Calculated properties

According to PET-OMat-S (machine-learned potential), Co7Sn (space group Fm-3m) has a lowest optical phonon at the zone centre (negative if imaginary) of 64.67 cm⁻¹. According to HSE06, VPtGa (space group P6_3/mmc, #194) (remark: not the ground state; doubtful) has a lowest optical phonon at the zone centre (negative if imaginary) of 72.87 cm⁻¹. At the SevenNet-l3i5+D3(BJ) (machine-learned potential) level, AgSe2O5 (space group C2/c) shows a lowest optical phonon at the zone centre (negative if imaginary) of 55.48 cm⁻¹. According to PBEsol, Rh4CoSi2 (space group R-3m, #166) has a lowest optical phonon at the zone centre (negative if imaginary) of 142.6 cm⁻¹.